Simulation summary

Calculations on D022 NbPd3 (I4/mmm) with r2SCAN yield a theoretical density of 11.20 g cm⁻³, a decomposition energy ΔE_d (compound minus competing phases) of -41 meV/atom, an atomisation energy per atom of 5.11 eV atom⁻¹ and a DOS(E_F) of 0.46 per eV per atom. With our DFT code (PBEsol), we obtain for Si: the Si(001) surface with 2 P, 1 Si and 1 H added, structure 83387a an energy relative to the initial configuration of -2.81 eV. With PBE, we obtain for the (110) face of CaAu (Pnma) a γ_surf of 0.7 J/m^2. With VASP (PBEsol with hybrid band edges), we obtain for a crystal of SnS with sodium doping of 10^18.85 per cm³, thermally annealed at 275 °C following 300 °C growth at anion share 1 under hydrogen at 10^−2.5 bar (remark: hydrogen from H2 or its compound with the anion, whichever gives it the lower chemical potential; an upper limit) a log10 of the number of compensating elementary charges per cm³ of 12. With r2SCAN, we obtain for K4O(SO4) (I-4) a volume per atom of 20 Å^3/atom. Calculations on the (001) surface of BaCaSbH (P4/nmm) with r2SCAN+rVV10 yield a γ_surf of 0.4 J/m^2. With B3LYP-D3(BJ), we obtain for (Me2N)2SiHMe (T = 100 °C) an energy of the transition state on the oxide of 0.15 eV and a reaction energy ΔE on oxide of -0.80 eV. Calculations on CuGaI2 (P-3m1) with HSE06+D3 yield a calculated minimum direct energy gap of 2.14 eV, a theoretical density of 5.13 g cm⁻³ and a decomposition energy ΔE_d (compound minus competing phases) of 169 meV/atom.